Calculations on an O atom (bonded to 1 In, 1 Ga and 1 Zn at 1.85 to 2.19 Å) in amorphous phase of In-Ga-Zn-O with 3:1:2 cation stoichiometry (defect-free, melt-quenched sample 1) with LAK on r²SCAN geometries (remark: such values missed their lab check; a learned potential made the glass; the sign means little, as η is near 1) yield a ¹⁷O quadrupole coupling constant (C_Q) of -4.31 MHz.
Calculations on SiH(NMe2)3 adsorbed on hydroxylated monoclinic HfO2(-111), with 2.3 terminal OH and 2.3 bridging OH per nm² (non-dissociative adsorption, θ = 0.76 nm⁻²) with r²SCAN+rVV10 (remark: not checked against measurements) yield a binding energy to the surface (negative if bound) of -1.37 eV.
Calculations on gaseous MoCl4I (name: tetrachloroiodomolybdenum) with ωB97M-V//ωB97X-D3(BJ) (remark: not checked against measurements) yield an EA_ad of 4.42 eV.
Calculations on the reaction O-H* + MoO2Cl2 → O-MoO2Cl* + HCl on TiN(111), with a full layer of O in the places of the next N, and H on one O in three (0.93 nm² cell, gas at 10 Pa) with transition-state theory on rev-vdW-DF2//r²SCAN+rVV10 (remark: this method missed its lab check on sticking probabilities; crowded by its periodic images; the adsorbed molecule is an ion; the path was followed in a higher electronic state) yield an Arrhenius activation energy at 250 °C, relative to the adsorbed state of 0.78 eV and a log10 of the forward rate constant from the adsorbed state (s⁻¹) at 250 °C of 5.2.
With r²SCAN with semicore states, we obtain for a Ga atom (bonded to 5 O at 1.87 to 2.01 Å) (the lower in coupling of 2 such) in amorphous Ga2O3 (defect-free, quenched sample 2) (remark: such values missed their lab check; a learned potential made the glass) a ⁷¹Ga quadrupolar coupling constant C_Q of 21.7 MHz.
Calculations on V2H (I4_1/amd) (r2SCAN-relaxed structure) with DFT-HSE06 yield a Sharvin conductance per unit area through the (001) plane of 0.934 ×10¹⁵ S/m², a Sharvin conductance per unit area through the (100) plane of 0.960 ×10¹⁵ S/m², a Sharvin conductance per unit area through the (110) plane of 0.941 ×10¹⁵ S/m², a Sharvin conductance per unit area through the (101) plane of 0.940 ×10¹⁵ S/m² and a Sharvin conductance per unit area through the (111) plane of 0.949 ×10¹⁵ S/m².
Calculations on H in an interstitial position (H_i) in Nb2N (P-31m) (energetically preferred site, H with 6 Nb and 2 N neighbors) with DFT-r2SCAN yield a smallest ħω of the three localized H modes in a rigid host lattice of 74 meV, a H vibrational energy ħω (middle of three modes, frozen host lattice) of 74 meV and an energy of the highest of the three local vibrational modes of H in a frozen host lattice of 143 meV.
Calculations on Mg on In's site next to a vacancy of In in bixbyite In2O3 (Ia-3) (charge 0, spin 1, on the In site with 6 O at a mean 2.18 Å and the In site with 6 O at a mean 2.19 Å, about C1 symmetry, nucleus: In with 5 O at 2.09 to 2.16 Å, 2.97 Å from the atom with the most spin) with DFT-HSE06 (remark: the isotropic part lacks core polarization) yield an isotropic hyperfine coupling constant a_iso for ¹¹⁵In of -9.04 MHz and a ¹¹⁵In dipolar hyperfine coupling T (A∥ = A_iso + 2T) of 0.72 MHz.
With r²SCAN+rVV10, we obtain for wurtzite AlN with Mg on 16.7% of the cation sites and Hf on 16.7% of the cation sites ((0001) film at -2% biaxial strain, one quasi-random Al32Mg8Hf8N48 cell) an average Bader charge of Al of 2.50 e, an average Bader charge of Mg of 1.69 e, an average Bader charge of Hf of 2.31 e and an average Bader charge of N of -2.33 e.
With DD-RSH-CAM, we obtain for Ce incorporated on the Si sublattice (CeSi) in Si2ON2 (Cmc2_1) (remark: less sure for a partly filled d or f shell; the carriers may be the host's own; a charge may not be stable; the host's gap may be too wide; not checked against measurements) a (4+/3+) CTL above the VBM of 0.75 eV, a (4+/3+) CTL below the CBM of 7.35 eV, a (3+/+) CTL above the VBM of 0.90 eV and a (3+/+) CTL below the CBM of 7.21 eV.
Calculations on the etch step HBr(g) → Br (on 1 Al) + H (on 1 O) (HBr splitting its H-Br bond, starting over Al and O) on a-Al2O3 with 7.2 F atoms/nm² (in-plane cell area of 1.11 nm²) with HSE06-D3(BJ)//r²SCAN+rVV10 (remark: not checked against measurements; one patch of a glass that a learned potential made; the surface is metastable, as it has a lower form) yield a ΔE_ads prior to reaction (< 0 when bound) of -0.68 eV.
With r²SCAN ΔSCF on r²SCAN+rVV10 geometries, we obtain for an In atom (bonded to 3 Cl, and to Co and Si of the surface) of intact adsorbed InCl3 on bare CoSi2(111) slab whose topmost trilayer is Si–Co–Si (areal coverage of 0.91 per square nanometer) (remark: its lab check passed, but had no case like this; its calibration, in a metal, may not carry over; at best metastable, as a reacted form is lower) an In 3d5/2 core-level binding energy (CLBE, Fermi-level reference, aligned to one measured peak) of 444.70 eV.
Calculations on an O atom (bonded to 1 In and 2 Ga at 1.83 to 2.26 Å) in amorphous InGaZnO4 (defect-free, quenched sample 1) with LAK on r²SCAN geometries (remark: such values missed their lab check; a learned potential made the glass) yield a ¹⁷O quadrupole coupling constant (C_Q) of 4.84 MHz.
Calculations on gaseous WOBr2⁺ (cation of: dibromooxotungsten) with ωB97M-V//ωB97X-D3(BJ) yield a multiplicity of the electronic ground state of 2.
With B2GP-PLYP-D3(BJ)//ωB97X-D3(BJ), we obtain for the loss of F⁻ from WHF5 on gas-phase electron attachment to leave neutral WHF4 (remark: not checked against measurements) a minimum energy thermochemically required for the reaction at 0 K of 0.97 eV.
With transition-state theory on r²SCAN+rVV10, we obtain for the etch step (*Si)SiH2Cl + HF(g) → *SiH + SiH2ClF(g) (HF breaking the last Si-Si back bond) on Si(111), with one H on each top Si atom (1.15 nm² cell) (remark: this method missed its lab check on barriers) a log10 of the rate per empty site in s⁻¹ for gas-phase reactant at 1 Torr crossing the barrier at 25 °C of -17.1, a log10 of the rate per empty site in s⁻¹ for gas-phase reactant at 1 Torr crossing the barrier at 250 °C of -8.7, a log10 of the rate per empty site in s⁻¹ for gas-phase reactant at 1 Torr crossing the barrier at 600 °C of -4.1, a log10 of the unimolecular rate constant in s⁻¹ at 25 °C, adsorbed state to transition state of -11.7 and a log10 of the unimolecular rate constant in s⁻¹ at 250 °C, adsorbed state to transition state of -1.8.
Calculations on HF attack on a GaF2(H2O)-OGa(OH)2(H2O) cluster representing Ga2O3 with Ga–O bond rupture in aqueous medium (3 extra explicit H2O, [etchant] = 1 M, incoming ligand coordinates to the metal first) with ωB97M-V/C-PCM//B3LYP-D4 (remark: this method missed its lab check; the change with temperature is unreliable; the metal has fewer neighbors than in many solids, so may react far more easily than its film; the metal may hold too few waters; ωB97M-V's barriers on metals are below measured ones; forms with a further bridge, which can be much lower, were left out) yield a log10 of the pseudo-first-order Eyring rate constant per bond in s⁻¹ at 80 °C and 1 mol/L etchant of 11.3.
Calculations on Zr on Al's site in zinc-blende AlAs (F-43m) (charge +1) with DFT-PBEsol yield a Zr–As interatomic distance (4 closest As neighbours) of 2.58 angstrom and a Zr–As bond-stretching force constant (4 nearest As neighbours) of 8.1 eV/Å².
Calculations on antisite C on the Si sublattice adjacent to P incorporated on the Si sublattice (CSi–PSi) in 4H-SiC (4H polytype, charge +1, C1 symmetry, local vibrational mode: the 3rd highest of 7, mostly of atoms other than the defect's C and P, in a phonon gap) with HSE06 at r²SCAN's lattice (remark: its lab check passed, but had no case like this) yield a harmonic vibrational wavenumber of 716 cm⁻¹.
With harmonic transition-state theory on RPBE//rev-vdW-DF2, we obtain for SiN_ads → N_ads + Si_ads on Al3Ta(110), Al-terminated a log10(k1/s⁻¹), forward step, T = 200 °C of 4.0, a log10(k1/s⁻¹), forward step, T = 300 °C of 5.5 and a log10(k1/s⁻¹), forward step, T = 400 °C of 6.6.
With DFT-HSE06, we obtain for Ni on Zn's site in zinc-blende ZnSe (F-43m) (net spin 2 μB at charge 0 and 1 μB at charge -1) a configuration coordinate displacement ΔQ for the 0/-1 transition of 2.33 amu^½ Å and a peak atomic displacement for the 0/-1 charge-state pair of 0.10 angstrom.
Calculations on the MoF(NH2) + F⁺ + 2e⁻ channel in the electron ionization of gas-phase MoF2(NH2) with ωB97M-V//ωB97X-D3(BJ) (remark: not checked against measurements) yield a minimum energy thermochemically required for the reaction at 0 K of 22.96 eV.
Calculations on polar orthorhombic (Pca21) HfO2 with La on 6.25% of the cation sites and compensating vacancies on 1.56% of the O sites (σ = 0, Hf30La2O63 SQS (one configuration), monodomain, direction 1 = longest axis, direction 3 = +P defined from the fluorite structure) with DFT-PBEsol (remark: not checked against measurements) yield an e33 of -1.40 C m⁻², an e31 of -1.57 C m⁻², an e32 of -1.46 C m⁻², an e15 of -0.28 C m⁻² and an e24 of 0.61 C m⁻².
Calculations on the reaction [C5H6O2]H* + Hf(NMe2)4 → [C5H6O2]Hf(NMe2)3* + HNMe2 (Hf(NMe2)4 = tetrakis(dimethylamido)hafnium) at a full inhibitor layer of acetylacetone (enol) (bound by Hacac → C5H7O2* + ½ H2; 2.5 per nm²), less one molecule per cell, on clean Ru(0001) surface (supercell area of 1.57 nm²) with r²SCAN+rVV10 (remark: not checked against measurements; a higher saddle may lie on the way; an unconfirmed saddle) yield an apparent barrier (transition state vs. separated reactants) of -0.81 eV and an activation barrier relative to the adsorbed state of 0.24 eV.
Calculations on a Zn atom (with a share of the trapped electrons; neighbours O at 1.96 and 2.01 Å; nearest metal Zn at 2.53 Å; 1.6 Å from the defect) at an O vacancy (charge 0; the missing O was bonded to 4 Zn; nearest metals Zn at 1.5 Å, Zn at 1.6 Å, Zn at 2.3 Å, Zn at 2.4 Å and Zn at 3.6 Å) in amorphous Ga-Zn-O with Ga:Zn = 1:5 with LAK on r²SCAN geometries (remark: such values missed their lab check; a learned potential made the glass) yield a ⁶⁷Zn quadrupole coupling constant (C_Q) of 40.6 MHz and an asymmetry parameter η of the electric field gradient tensor of 0.68.
Calculations on an unsupported 8-cation-layer (011) slab cleaved from ferroelectric o-Hf0.5Zr0.5O2 (Pca21) (polar axis along c, alternating Hf and Zr planes, 4 H2O adsorbed per 37 Å² surface cell on each side) with r²SCAN+rVV10 (remark: not checked against measurements; some molecules are loosely bound and turn easily; sensitive to the arrangement of H; the k-mesh can miss a band edge) yield a χ (bulk CBM, P⁺ surface) of 0.34 eV and an electron affinity E_vac − EC (bulk EC, surface with negative bound polarization charge) of 2.22 eV.
Calculations on gaseous V(O)Me (name: methyloxovanadium) with binary-encounter-Bethe (BEB) theory on Hartree-Fock orbitals with an ωB97M-V threshold (remark: not checked against measurements; Hartree-Fock's electronic state may differ from DFT's) yield a total electron ionization (EI) cross-section maximum of 8.35 Å² and an electron energy at the peak of the ionisation cross section of 80 eV.
Calculations on CH2CHOH on Mo(110) with r²SCAN+rVV10//rev-vdW-DF2 (remark: the same calculation in rev-vdW-DF2 missed its lab check) yield a ΔE_ads (negative for stable adsorption) of -2.09 eV and a formation energy relative to CH4(g), H2O(g) and H2(g) of 1.19 eV.
With DD-PBE0, we obtain for substitutional N at the O site in a-InGaZnO with In:Ga:Zn = 2:2:1 (O site with Ga–O = 1.86 Å and In–O = 2.09, 2.23 Å before defect formation, EF = E_CBM, chemical potentials from ½N2 and ½O2) (remark: a learned potential made the glass; not checked against measurements, and a related check on crystals missed; one site in one model) an E_form, charge state -1 of 3.36 eV.
With r²SCAN+rVV10, we obtain for a (110)-oriented SrTiO3/BaTiO3 perovskite superlattice (3 and 1 cation planes in turn, stress-free, space group Pm, pseudocubic axes a ≤ b) (remark: this method missed its lab check; functionals disagree on how polar it is; the cell is polar, so this may be a frozen ferroelectric's response; omits the quantum motion that keeps real SrTiO3 non-polar) a soft-mode frequency (E ∥ a) of 98 cm⁻¹, a soft TO mode frequency for E ∥ b of 98 cm⁻¹, a soft-mode frequency ωs in the c direction of 73 cm⁻¹, a Δε_soft/ε_ion along a of 0.12, a soft-mode dielectric strength normalised to the sum over all polar phonons (E ∥ b) of 0.12 and a fractional soft-mode contribution to ε_ion along c of 0.86.
Calculations on Rh(hfac)(CO) adsorbed on Rh(111) (hfac: hexafluoroacetylacetonate) with rev-vdW-DF2 (remark: this method missed its lab check) yield a reaction energy of formation from solid rhodium and the gases CH4, H2O, HF and H2 of 10.15 eV.
With ωB97M-V//ωB97X-D3(BJ), we obtain for the gas-phase dissociative electron attachment e⁻ + TiCpF2 → TiF2 + Cp⁻ (remark: not checked against measurements) a minimum energy thermochemically required for the reaction at 0 K of 2.33 eV.